DFT results

TM gives ordered RhAl<sub>0.625</sub>Ga<sub>0.375</sub> (P1) (remark: doubtful: it includes the strain energy of another functional's geometry) a formation energy of -0.82 eV per atom. HSE06 gives a thin (100)-oriented layer of CaPt<sub>2</sub>Ga<sub>2</sub> (thickness ≈ 8 Å, indices referred to the ordered cell, Eu substituted for the outermost Ca) a magnetic moment of 0.73 μB per atom. BEEF-vdW predicts that the (11-20) CaVB<sub>4</sub> surface (P6/mmm) (7.6 Å thick layer) has an average DOS within approximately ±0.2 eV of the Fermi level of 0.335 states/eV per atom. optB88-vdW gives TiSnPt<sub>2</sub>Se<sub>8</sub> (Cm) (remark: doubtful: it includes the strain energy of another functional's geometry) a formation energy of -0.48 eV per atom.